[PET-MAD-S 1.6+D3(BJ) (machine-learned potential)] ZnMg₂S₂Se in Cmc2₁: lowest optical phonon frequency at Γ (imaginary shown as negative) = 66.88 cm⁻¹
[HSEsol] AuNaC₂ in P4/mmm, (1 1 0) face, film 13.1 angstroms in thickness: ionization potential (IP) = 6.21 eV
[MACE-MPA-0 (machine-learned potential)] La4GaSb in C2/c, (100) surface, 4.1 Å film: specific surface energy = 0.84 J m⁻²
[DFT (PBEsol)] CoLuH₃ in Cmcm, (1 0 0) face, film 3.5 angstroms in thickness: largest local magnetic moment (spin contribution) = 0.763 μ_B
[LAK] Sc4Se4TeS in C2/m (remark: doubtful: it includes the strain energy of another functional's geometry): formation energy per atom = -1.71 eV atom⁻¹
[DFT (PBEsol)] KH3Cu2S2O10 in C2/m, neutral Cu interstitial, 36-atom cell, from the pure elements: defect formation enthalpy ΔHf = 1.23 eV
[DFT (PBEsol)] Ga₅InPAs₅ in Cm: volume per atom = 23.1 Å^3/atom
[TM] Mo₃TaS₆Se₂ in P-6m2: average DOS within approximately ±0.4 eV of the Fermi level = 0.203 states/eV per atom
[PET-MAD-S 1.6+D3(BJ) (machine-learned potential)] Ga₅InSe₅S in Cm, sheet, 2-layer: cleaving energy = 0.30 J m⁻²
[DFT (PBEsol)] Pt₂YLa₂ in P4/mbm, neutral antisite yttrium on the lanthanum sublattice, 30 atoms per supercell, pure elements as reference: defect formation enthalpy ΔHf = -0.14 eV
[r²SCAN+D3(BJ)] Ga₉Ir₂Y₃ in C2/m, neutral oxygen interstitial defect, cell size N_atoms = 28: average DOS within approximately ±0.4 eV of the Fermi level = 0.245 states/eV per atom
[DFT-LDA] GaPtZr in P-62m: average DOS within approximately ±0.4 eV of the Fermi level = 0.365 states/eV per atom
[HSE06 hybrid DFT] PtSrPoO₆ in P312: formation energy per atom = -1.20 eV atom⁻¹
[PET-OMAD-S+D3(BJ) (machine-learned potential)] LuOBr in R-3m, sheet, 1 layer: cleaving energy = 0.41 J m⁻²
[SevenNet-0+D3(BJ) (machine-learned potential)] Zn₅Cd₂MgO₈ in Pm, neutral missing zinc atom (site 3 of 5), 32 atoms per supercell, pure elements as reference: defect formation enthalpy ΔHf = 5.77 eV
[optPBE-vdW] Fe₂BaH₆, (10-11) film, ca. 9 Å thick, in the ordered crystal's own setting, outermost H sites occupied by Cl (remark: doubtful: the cells may differ in a second way, such as a distortion that only some of them made, so their differences needn't come from the stated change): average DOS within approximately ±0.2 eV of the Fermi level = 0.358 states/eV per atom, spin polarisation near the Fermi level = -57.00 %, largest local magnetic moment (spin contribution) = 2.534 μ_B
[r²SCAN+SOC] Mo₂Ti in I4/mmm, (1 1 0) face, film 8.8 angstroms in thickness: specific surface energy = 2.59 J m⁻²
[r2SCAN meta-GGA] Pt₂SrAs₂ in P2₁/c, (0 1 0) face, film 8.9 angstroms in thickness (remark: doubtful: the cells may differ in a second way, such as a distortion that only some of them made, so their differences needn't come from the stated change): work function = 3.91 eV
[DFT (PBEsol)] CoAuO₂ in R-3m, (11-20) face, film 4.3 angstroms in thickness (remark: doubtful): work function = 5.03 eV
[DFT (PBEsol)] Ti8Ir2Ga in C2/m: average DOS within approximately ±0.4 eV of the Fermi level = 1.122 states/eV per atom
[r2SCAN meta-GGA] Co₃Fe₂Mn₂ in I4/mmm: average DOS within approximately ±0.2 eV of the Fermi level = 0.751 states/eV per atom, spin polarisation near the Fermi level = -21.88 %, largest local magnetic moment (spin contribution) = 2.905 μ_B
[r²SCAN+rVV10] Ge₂TeSe₄S₂ in Cm: average distance from Se to its 3 nearest neighbors = 2.610 Å, average distance from S to its 3 nearest neighbors = 2.572 Å
[MACE-MPA-0 (machine-learned potential)] Ni₂MoSi₂ in P4/mbm, neutral antisite silicon on the molybdenum sublattice, 30 atoms per supercell, pure elements as reference: defect formation enthalpy ΔHf = 1.38 eV
[r2SCAN meta-GGA] MgLaNi2Si2 in P-3m1, neutral Mg-on-La antisite, 24-atom cell: average DOS within approximately ±0.4 eV of the Fermi level = 0.525 states/eV per atom
[DFT (PBEsol)] CoTiSi in P4/nmm, neutral missing cobalt atom, 24 atoms per supercell, pure elements as reference: defect formation enthalpy ΔHf = 2.32 eV
[DFT-LDA] La₂GeMoO₈ in I-4, neutral missing germanium atom, cell size N_atoms = 48: cell spin magnetic moment = 4 μ_B, largest local magnetic moment (spin contribution) = 0.790 μ_B
[HSE06 hybrid DFT] Nb in Cccm, (001) surface, 14.4 Å film: work function = 4.67 eV [measured: Nb (bcc, Im-3m): work function 4.02 eV (single crystal, (001) face)]
[MACE-MPA-0 (machine-learned potential)] Al₂MgO₄ in I4₁/amd, hydrogen substituting for oxygen, 1 out of 16: substitution energy = 6.45 eV
[r²SCAN+rVV10] 2H-SnS₂: calculated largest energy gap near the Fermi level = 1.730 eV, calculated energy gap between occupied and unoccupied states = 1.730 eV [measured: band gap 2.21 eV (CdI2 type, indirect, optical absorption)]
[HISS] CdPb₂STe₂ in P-3m1, neutral missing tellurium atom, cell size N_atoms = 24: calculated largest energy gap near the Fermi level = 0.563 eV, calculated energy gap between occupied and unoccupied states = 0.480 eV
[DFT (PBEsol)] Ga₂Nb₃C in P4₁32, (0 0 1) face, film 7.0 angstroms in thickness: specific surface energy = 2.70 J m⁻²
[DFT-LDA] NiScMg in P4/mmm, neutral oxygen interstitial defect, cell size N_atoms = 24: average DOS within approximately ±0.4 eV of the Fermi level = 0.611 states/eV per atom